Simulation summary

Formula  Space group  System  Method  Remark  Result
A15 Cr3Si  -  +2% biaxial strain in the (001) plane  r²SCAN  doubtful  strain energy Es 15.47 meV per atom
Mn5ZnGa4  P4/mmm  +2.4% biaxial strain in the (001) plane, other dimensions held  PBEsol  doubtful  strain energy Es 14.33 meV per atom
In4SnSe8  R3m  +3% uniaxial strain along [1-100]  r²SCAN  -  strain energy Es 2.478 meV per atom; longitudinal stress in uniaxial tension (+) or compression (−) 0.950 GPa
Ti3TaC2N2  R-3m  +2.25% biaxial strain in the (10-10) plane  PET-OMAD-S (machine-learned potential)  -  strain energy Es 15.29 meV per atom; average in-plane stress (σxx + σyy)/2 (tensile > 0) 10.79 GPa
O1-NiO2  P-3m1  +0.8% uniaxial strain along [1-100]  r2SCAN+rVV10  -  strain energy Es 0.616 meV per atom; longitudinal stress in uniaxial tension (+) or compression (−) 2.791 GPa
Rb3SbF6  R3  +2% biaxial strain in the (0001) plane  PBEsol  -  strain energy Es 2.418 meV per atom; average in-plane stress (σxx + σyy)/2 (tensile > 0) 1.114 GPa
MgZn6S6Se  R3m  +1% biaxial strain in the (0001) plane  PET-OMat-S+D3(BJ) (machine-learned potential)  -  strain energy Es 1.829 meV per atom; average in-plane stress (σxx + σyy)/2 (tensile > 0) 1.406 GPa
MgIn2HfO6  R-3  -0.5% uniaxial strain along [1-100]  PBEsol  -  strain energy Es 0.229 meV per atom; longitudinal stress in uniaxial tension (+) or compression (−) -1.007 GPa
Rb2CoF4  I4/mmm  -1% uniaxial strain along [110]  r²SCAN  doubtful  strain energy Es 0.422 meV per atom
ordered Sn1.5Si1.5N4  C2  +1% uniaxial strain along [001]  PET-OMat-S+D3(BJ) (machine-learned potential)  -  strain energy Es 0.548 meV per atom; longitudinal stress in uniaxial tension (+) or compression (−) 1.443 GPa
hexagonal GeSb4Te7  -  +3% shear strain between [0001] and [1-100]  SCAN+rVV10  -  strain energy Es 2.810 meV per atom; shear stress τ 0.984 GPa
La2Al2Pb3Ge  P3m1  +1.6% uniaxial strain along [11-20]  PET-OMAD-S (machine-learned potential)  -  strain energy Es 0.373 meV per atom; longitudinal stress in uniaxial tension (+) or compression (−) 0.331 GPa
La2SnBr2  R-3m  +2% biaxial strain in the (0001) plane  rVV10  -  strain energy Es 5.231 meV per atom; average in-plane stress (σxx + σyy)/2 (tensile > 0) 1.153 GPa
CrRu2Ir6  C2/m  +0.8% biaxial strain in the (001) plane  MACE-MPA-0 (machine-learned potential)  -  strain energy Es 4.121 meV per atom; average in-plane stress (σxx + σyy)/2 (tensile > 0) 5.752 GPa
Pd7Cd  Fm-3m  +2.4% biaxial strain in the (110) plane, other dimensions held  PET-OMat-S (machine-learned potential)  -  strain energy Es 16.79 meV per atom; average in-plane stress (σxx + σyy)/2 (tensile > 0) 6.669 GPa
Ca3SiO  Imma  +2% uniaxial strain along [100], other dimensions held  LDA  -  strain energy Es 3.557 meV per atom; longitudinal stress in uniaxial tension (+) or compression (−) 2.863 GPa
Hf6Zn4InPb  I4/mmm  +2% biaxial strain in the (001) plane  HSE06  doubtful  strain energy Es 7.070 meV per atom
α-AgGaO2  R-3m  +1.6% uniaxial strain along [0001]  r²SCAN  -  strain energy Es 3.762 meV per atom; longitudinal stress in uniaxial tension (+) or compression (−) 6.333 GPa
TiCo7  Fm-3m  -1.5% biaxial strain in the (001) plane  SevenNet-0 (machine-learned potential)  -  strain energy Es 2.876 meV per atom; average in-plane stress (σxx + σyy)/2 (tensile > 0) -2.904 GPa
ZnSnCl6  R-3  +1.5% biaxial strain in the (0001) plane  r²SCAN  -  strain energy Es 1.107 meV per atom; average in-plane stress (σxx + σyy)/2 (tensile > 0) 0.697 GPa
AgCu2In5  Cm  -1.6% biaxial strain in the (001) plane  PET-OMAD-S (machine-learned potential)  -  strain energy Es 2.335 meV per atom; average in-plane stress (σxx + σyy)/2 (tensile > 0) -1.159 GPa
Rb2FeF5  P4/mmm  +1.5% uniaxial strain along [001]  PBEsol  -  strain energy Es 1.079 meV per atom; longitudinal stress in uniaxial tension (+) or compression (−) 1.248 GPa
GaAlPAs  P3m1  +3% biaxial strain in the (0001) plane, other dimensions held  GFN1-xTB (tight binding)  -  strain energy Es 18.28 meV per atom; average in-plane stress (σxx + σyy)/2 (tensile > 0) 4.094 GPa
LTO La2CuO4  -  +3% biaxial strain in the (001) plane, other dimensions held  SevenNet-l3i5 (machine-learned potential)  -  strain energy Es 19.82 meV per atom; average in-plane stress (σxx + σyy)/2 (tensile > 0) 7.024 GPa
MnIr2Al3  P4/mmm  -1.2% biaxial strain in the (110) plane  MACE-MPA-0 (machine-learned potential)  -  strain energy Es 4.416 meV per atom; average in-plane stress (σxx + σyy)/2 (tensile > 0) -4.660 GPa
ZnGaAlS4  I-4  -1.2% biaxial strain in the (001) plane  MACE-MPA-0 (machine-learned potential)  -  strain energy Es 1.241 meV per atom; average in-plane stress (σxx + σyy)/2 (tensile > 0) -0.774 GPa
MgTeMoO6  P21212  +3% biaxial strain in the (001) plane  rev-vdW-DF2  doubtful: two programs disagree under rev-vdW-DF2  strain energy Es 13.78 meV per atom
tetragonal CaTiO3 perovskite  -  -4.5% biaxial strain in the (001) plane  PBEsol  -  strain energy Es 51.13 meV per atom; average in-plane stress (σxx + σyy)/2 (tensile > 0) -17.64 GPa
B1 YN  -  +0.8% biaxial strain in the (110) plane  LDA  -  strain energy Es 2.137 meV per atom; average in-plane stress (σxx + σyy)/2 (tensile > 0) 3.106 GPa
CsInMo2O8  P-3m1  +1.2% uniaxial strain along [11-20]  r²SCAN  -  strain energy Es 0.457 meV per atom; longitudinal stress in uniaxial tension (+) or compression (−) 0.723 GPa
Ga2Se2Te  I41md  +0.75% biaxial strain in the (001) plane  r²SCAN  -  strain energy Es 0.528 meV per atom; average in-plane stress (σxx + σyy)/2 (tensile > 0) 0.475 GPa
TaIrCo4  F-43m  -0.75% biaxial strain in the (001) plane  PBEsol  -  strain energy Es 1.968 meV per atom; average in-plane stress (σxx + σyy)/2 (tensile > 0) -3.271 GPa